DFT results

TiAl3 (P63/mmc) was studied in PBEsol+DMFT, where its largest paramagnetic-state d-shell local moment at long times equals 0.210 μB, its highest instantaneous on-site magnetic moment of the d electrons equals 1.679 μB and its quasiparticle mass enhancement equals 1.146.
Within SCAN+rVV10, InVO4 (Cmcm) is found to have a formation energy per atom of -2.35 eV/atom.
Within DFT (PBEsol), AgRh (P-3m1) is found to have a density of states N(E) averaged over approximately EF ± 0.2 eV of 1.097 states/eV per atom, a mean Fermi velocity ⟨vF⟩ of 3.406 10⁵ m/s, an orientationally averaged unscreened plasma frequency of 5.782 eV, an unscreened plasma energy in the basal plane of 6.119 eV, a ħω_p,c of 5.040 eV and a ρ × λ (directional average) of 8.071 10⁻¹⁶ Ω m².
Within DFT (PBEsol), Cd4SSe2Te (P-4m2) is found to have a ΘD (elastic) of 181.8 K.
TlLi2AsBr6 (R-3) was studied in PET-OMat-S (machine-learned potential), where its formation energy per atom equals -1.11 eV/atom.
Within HSE06 hybrid DFT, K3FrBr4 (Cmmm) is found to have a mass density of 3.333 g cm⁻³, an average nearest-neighbour interatomic distance of 3.379 Å, a unit-cell parameter a of 9.793 Å, a lattice parameter b of 13.81 Å, a length of lattice vector c of 4.862 Å and an average K-site bond length (6 nearest neighbors) of 3.405 Å.
Hg2Pb4Se2TeS3 (C2) (in the Cd4Hg2Se2TeS3 lattice) was studied in rev-vdW-DF2, where its density of states N(E) averaged over approximately EF ± 0.4 eV equals 0.254 states/eV per atom.
Within r2SCAN+D3(BJ), Ta2Zr2CN (P2/m) is found to have a bulk modulus B0 of 200 GPa.
Ga2Mg (P6/mmm) was studied in PET-OMat-S (machine-learned potential), where its formation energy per atom equals -0.10 eV/atom. When Ga2Mg (phase not stated) is measured, the formation enthalpy is -34.2 kJ/mol (referred to solid Mg and solid Ga).
Within HSE06 hybrid DFT, NaSrSeCl (R3m) is found to have a computed VBM–CBM gap of 3.67 eV.
Al3GaSbAs3 (P3m1) was studied in B3PW91, where its computed VBM–CBM gap equals 1.09 eV.
Within DFT (PBEsol), CoGe2 (cobalt digermanide) (Cmce) ([001], [100] shear strain component = +3.6%) (remark: without LO-TO splitting) is found to have a highest optical phonon frequency at Γ of 300 cm^-1.